TiW₈ (space group I4/mmm) / r2SCAN (remark: metallic, and in good metals electrons carry most of the heat) / bulk over shear modulus: 2.03 / longitudinal sound speed: 5.25 km/s / transverse sound speed: 2.86 km/s / mean sound speed: 3.19 km/s / Debye temperature: 378 K / minimum lattice thermal conductivity: 0.97 W/(m K)
Ca₅YMg₆ (space group Immm) / r2SCAN / elastic constant (C44): 31.3 GPa / elastic constant (C55): 7.2 GPa / elastic constant (C66): 31.0 GPa
Na₂CuRhF₈ (space group C2/m) / r²SCAN+U / energy of formation: -2.24 eV/atom
EuFeP2O7 (space group P-1) / r²SCAN+U shifted to the HSE06 gap / refractive index at 589 nm (at 31° from b): 1.83 / refractive index at 589 nm (at 29° from a): 1.87 / refractive index at 589 nm (at 26° from c): 2.23
Y₃Ru₂Pt (space group P4/mmm) / r2SCAN / mean Bader basin volume (Y): 14.3 Å³ / mean Bader basin volume (Ru): 25.2 Å³ / mean Bader basin volume (Pt): 26.6 Å³
ScMo₂ (space group P6₃/mmc) / r2SCAN / field gradient Vzz (Sc): 0.34 ×10²¹ V/m² / field gradient's asymmetry (Sc): 0.00 / quadrupole coupling size (Sc): 1.79 MHz / highest NQR line (Sc): 0.383 MHz
CaLu2O4 (space group Pnma) / r2SCAN / gap slope with pressure: -20.1 meV/GPa / calculated gap slope with log volume: 2.45 eV / calculated least direct gap slope with log volume: 2.45 eV / hydrostatic bulk modulus: 122 GPa
Zr5Co4 (space group C2/m) / r2SCAN / largest spin moment within a sphere: 0.52 μB
Y₂Au₃Al₆ (space group P6̄2m) / r2SCAN / electrons per atom (filled shells, Y 4d): 2.0 / band centre from the Fermi level (filled shells, Y 4d): -2.38 eV / electrons per atom (filled shells, Au 5d): 9.5 / band centre from the Fermi level (filled shells, Au 5d): -5.80 eV / electrons per atom (filled shells, Al 3p): 2.3 / band centre from the Fermi level (filled shells, Al 3p): -3.35 eV
C₂₄H₂₄Cl₆Sb (space group P1̄) / r²SCAN+rVV10 / daylight through a 10 nm film: 91 % / width of hyperbolic range: 0.52 eV / mean interband ε2 from 800 to 2500 nm: 0.02
Bi₂NiPtO₆ (space group R3) / HSE06 / calculated band gap: 2.51 eV
C₆H₇ClCoN₂O₃ (space group P2₁/c) / r²SCAN+rVV10 shifted to the HSE06 gap / onset of direct absorption at 1 per μm: 3.18 eV / calculated onset above band gap: 0.01 eV / onset of direct absorption at 10 per μm: 3.33 eV / direct absorption at 589 nm: 0.00 per μm / efficiency of an ideal solar cell 0.5 μm thick by direct absorption: 2.9 %
CrNiRhIr (space group Pmm2) / r2SCAN / elastic constant (C11): 430 GPa / elastic constant (C12): 173 GPa / elastic constant (C13): 94.8 GPa / elastic constant (C22): 327 GPa / elastic constant (C23): 160 GPa / elastic constant (C33): 455 GPa
LiYMgCl₆ (space group P3̄1c) / r2SCAN / electrons per atom (filled shells, Y 4d): 1.6 / electrons per atom (filled shells, Cl 3p): 5.6 / band centre from the valence band top (filled shells, Cl 3p): -1.42 eV
Ba₃Bi(BO₃)₃ (space group R3̄) / r2SCAN / energy of formation: -2.73 eV/atom
CuGa₂Se₄ (space group P4̄2m) / r2SCAN / volume: 23.4 Å³/atom